Calculated properties

Calculations on MoV₄Ta (space group F4̄3m, #216) with GGA-PBE (remark: doubtful) yield a density of states N(E) averaged over approximately E_F ± 0.2 eV of 0.454 states/eV per atom. Calculations on WTeO₆ (space group P4/mmm, #123) with GGA-PBEsol (remark: doubtful) yield a density of states N(E) averaged over approximately E_F ± 0.2 eV of 0.087 states/eV per atom. With r²SCAN, we obtain for C54-titanium disilicide (ε_biax = +3% in the (010) plane) a density of states N(E) averaged over approximately E_F ± 0.2 eV of 0.366 states/eV per atom, a strain energy per atom of 33.64 meV/atom and an average in-plane normal stress (+ tensile, − compressive) of 11.89 GPa. Calculations on Al₃Rh₂Pt (space group Cmmm, #65) with r²SCAN yield a density of states N(E) averaged over approximately E_F ± 0.2 eV of 0.247 states/eV per atom.